Computed values

CuBiSF2 (Cmcm) was studied in DFT (r2SCAN), where its electron band mass equals 0.42 m_e.